Calculated properties

Task: estimate the r2SCAN+rVV10 result for a free-standing (011) slab of polar orthorhombic (Pca21) HfO₂ with 4 cation layers (polar axis c, with 3 H2O taken up on each face and 1 × (H⁺ taken off on the positive face and H⁺ added on the negative face) per 37 Å² cell) (remark: the same calculation in HSE06 missed its lab check; some molecules are loosely bound and turn easily; sensitive to the arrangement of H; the k-mesh can miss a band edge).
Answer: ionisation energy (from the bulk band edge, polarization's positive face) 6.62 eV and ionisation energy (from the bulk band edge, polarization's negative face) 6.75 eV

Task: estimate the one-shot HSE06 on r2SCAN+rVV10 orbitals and geometries result for a free-standing (111) slab of polar orthorhombic (Pca21) ZrO₂ with 5 cation layers (polar axis c, with 4 × (O replaced by 2 F) on each face per 46 Å² cell) (remark: not checked against measurements; the k-mesh can miss a band edge).
Answer: ionisation energy (polarization's positive face) 9.34 eV, ionisation energy (polarization's negative face) 10.03 eV, electron affinity (polarization's positive face) 4.01 eV, electron affinity (polarization's negative face) 4.70 eV and calculated band gap (counting any surface states) 5.34 eV